Simulation summary

crystal & symmetry & theory & remark & bulk modulus [GPa] \\
\hline
TiSi2S6 & P-31m & MACE-MPA-0 (machine-learned potential) & - & 86 \\
IrRh$_{2}$Zn & I4/mmm, No. 139 & SevenNet-0 (machine-learned potential) & doubtful: it relaxed to a cell whose proportions differ from the given one's by over 8% & 233 \\
Zr$_{3}$VN$_{4}$ & Pmm2, No. 25 & SevenNet-0 (machine-learned potential) & - & 278 \\
La$_{4}$SeS$_{3}$Cl$_{4}$ & Pm, No. 6 & SevenNet-l3i5 (machine-learned potential) & - & 55 \\
TiAl7 & Fm-3m & DFT (PBEsol) & - & 95 \\
In$_{3}$Al$_{2}$P$_{3}$Sb$_{2}$ & Imm2, No. 44 & MACE-MPA-0 (machine-learned potential) & - & 62 \\
In2Ga2TeSeS2 & Cm & rVV10 & - & 27 \\
HfTaNb & I4mm, No. 107 & PET-OMat-S (machine-learned potential) & - & 132 \\
Mg$_{4}$LiAg$_{2}$ & R-3m, No. 166 & DFT (PBEsol) & - & 48 \\
Ca$_{2}$Au$_{2}$CoNiP$_{4}$ & C222, No. 21 & PET-OMat-S (machine-learned potential) & - & 100 \\
Li2SnO3 & Cmmm & DFT (PBEsol) & - & 119 \\
Cs$_{2}$RbGaF$_{6}$ & R-3, No. 148 & DFT (r2SCAN) & doubtful & 39 \\
Ta$_{3}$Pt$_{4}$Cu & Pmmm, No. 47 & hybrid DFT (HSE06) & - & 252 \\
Br$_{2}$ICl & C2/m, No. 12 & r2SCAN+D3(BJ) & - & 11 \\
Al$_2$GaInP$_2$Sb$_2$ & P2, no. 3 & PET-MAD-S 1.6 (machine-learned potential) & - & 60 \\
RhInSn & Ima2, No. 46 & DFT (PBEsol) & - & 117 \\
Al$_{4}$AsSb$_{3}$ & P-4m2, No. 115 & DFT (r2SCAN) & - & 60 \\
MgNbNi$_{2}$ & P4/mmm, No. 123 & PET-OMat-S (machine-learned potential) & - & 116 \\
YScAs & P4/nmm & DFT (PBEsol) & - & 86 \\
ZrTa$_{3}$SiGe$_{3}$Te$_{4}$ & Cm, No. 8 & rVV10 & - & 52 \\
ScGaN$_{2}$ & R-3m, No. 166 & DFT (PBEsol) & - & 218 \\
Cu$_{3}$BiSe$_{4}$ & I-42m, No. 121 & SevenNet-0 (machine-learned potential) & - & 53 \\
Zr$_{2}$Nb$_{2}$Pd & I4/mmm, No. 139 & PET-OMAD-S (machine-learned potential) & - & 131 \\
Ti2PdN & P63/mmc & PET-MAD-S 1.6 (machine-learned potential) & - & 188 \\